Task: estimate the r²SCAN+rVV10 result for AlMe2Cl adsorbed on Si(110) with one H on each top Si atom (associative (non-dissociative) adsorption at 0.80 nm⁻²) (remark: not checked against measurements).
Answer: adsorption energy (against half a free [AlMe2Cl]2 molecule) 0.22 eV

Task: estimate the rev-vdW-DF2 result for the hydrogen atom adsorbed on the (0001) surface of ruthenium (1.7 × 10¹⁴ H atoms/cm², lowest-energy position) (remark: this method missed its lab check on pure metals).
Answer: adsorption energy (H taken from gaseous ½ H2, negative if exothermic) -0.61 eV

Q: What does r²SCAN+rVV10 give for the reaction P2(g) → P2* (adsorption of a growth species) on slab of InP(001)-2×2 with an adlayer of H atoms (one H on each dimer, 1.39 nm² cell) (remark: not checked against measurements)?
A: The adsorption energy (negative if bound) is -0.82 eV.

Task: estimate the RPBE on rescaled rev-vdW-DF2 geometries result for atomic H on the Si-terminated tetragonal MoSi2(112) surface (1.2 × 10¹⁴ H atoms/cm², lowest-energy position) (remark: the same calculation in rev-vdW-DF2 missed its lab check on pure metals).
Answer: adsorption energy (H taken from gaseous ½ H2, negative if exothermic) -0.48 eV

Task: estimate the vdW-DF2 result for adsorbed AlCl₃ on clean ZrN(100) (associative (non-dissociative) adsorption at 0.73 nm⁻²) (remark: the same calculation in r2SCAN+rVV10 missed its lab check).
Answer: adsorption energy (against half a free Al2Cl6 molecule) -2.29 eV

Q: What does RPBE-D3(0) on r²SCAN+rVV10 geometries give for one H2O molecule on free-standing graphene with a divacancy whose 4 rim atoms are replaced by O (remark: r2SCAN+rVV10 missed its lab check on the few such cases measured)?
A: The adsorption energy (in its physisorption well, negative if bound) is -0.221 eV.

Q: What does r²SCAN+rVV10 give for AlMe3 adsorbed on bare amorphous HfO2 (associative (non-dissociative) adsorption at 0.84 nm⁻²) (remark: not checked against measurements; one small patch, and a learned potential made the glass)?
A: The adsorption energy (against half a free Al2Me6 molecule) is -1.98 eV.

Task: estimate the HSE06-D3//r²SCAN+rVV10 result for BH<sub>3</sub> adsorbed on the clean m-ZrO<sub>2</sub>(-111) surface (associative (non-dissociative) adsorption at 0.75 nm⁻²) (remark: not checked against measurements).
Answer: adsorption energy (against half a free B2H6 molecule) -1.46 eV

Task: estimate the RPBE-D3//r²SCAN+rVV10 result for AlMe3 adsorbed on zinc-blende ZnS(110), with one H2S for each top Zn, a third of them split into SH and H (associative (non-dissociative) adsorption at 0.82 nm⁻²) (remark: not checked against measurements).
Answer: adsorption energy (against half a free Al2Me6 molecule) -0.43 eV

Q: What does HSE06-D3//r²SCAN+rVV10 give for adsorbed AlCl₃ on clean NiO(100) (associative (non-dissociative) adsorption at 0.73 nm⁻²) (remark: not checked against measurements; no Hubbard U)?
A: The adsorption energy (against half a free Al2Cl6 molecule) is -2.46 eV.

Q: What does BEEF-vdW on rescaled rev-vdW-DF2 geometries give for the hydrogen atom adsorbed on the Co/Si termination of CoSi<sub>2</sub>(110) (1.2 × 10¹⁴ H atoms/cm², lowest-energy position) (remark: the same calculation in rev-vdW-DF2 missed its lab check on pure metals)?
A: The adsorption energy (H taken from gaseous ½ H2, negative if exothermic) is -0.10 eV.

Q: What does ωB97M-V//r²SCAN+rVV10 give for AlCl3 adsorbed on hydroxylated anatase TiO2(001), with 4.7 terminal OH per nm² (coverage 0.78 per nm², intact) (remark: not checked against measurements; the real surface's reconstruction is left out)?
A: The adsorption energy (against half a free Al2Cl6 molecule) is -1.52 eV.

Task: estimate the r²SCAN+rVV10 on rescaled rev-vdW-DF2 geometries result for the oxygen atom adsorbed on the (111) surface of iridium (1.7 × 10¹⁴ O atoms/cm², lowest-energy position) (remark: the same calculation in rev-vdW-DF2 missed its lab check on pure metals).
Answer: adsorption energy (O taken from gaseous H2O minus H2, negative if exothermic) 0.47 eV

Task: estimate the rev-vdW-DF2 result for AlMe3 adsorbed on bare NiSi(010), in the setting Pnma, whose b is the shortest axis (associative (non-dissociative) adsorption at 0.89 nm⁻²) (remark: not checked against measurements; may include a relaxation of the slab itself; the thin slab distorts; the surface is metastable, as it has a lower form; at best metastable, as a reacted form is lower in r2SCAN+rVV10).
Answer: adsorption energy (against half a free Al2Me6 molecule) -0.58 eV

Q: What does r²SCAN+rVV10 on rescaled rev-vdW-DF2 geometries give for atomic C on the Al-terminated θ-CuAl2(001) surface (1.4 C atoms/nm², most stable site) (remark: the same calculation in rev-vdW-DF2 missed its lab check on pure metals)?
A: The adsorption energy (C taken from gaseous CH4 minus 2 H2, negative if exothermic) is 2.19 eV.

Q: What does HSE06-D3(BJ)//r²SCAN+rVV10 give for the reaction AlCH3(g) → AlCH3* (adsorption of a growth species) on clean GaN(000-1) with a 2×2 Ga-adatom reconstruction (slab model with a 1.05 nm² lateral cell) (remark: not checked against measurements; a bond of the slab itself opens)?
A: The adsorption energy (negative if bound) is -5.50 eV.